First-principles data

Q: What does DFT (PBEsol) give for NbBC (Cmcm)?
A: The magnetization M is 0.00 μ_B/atom.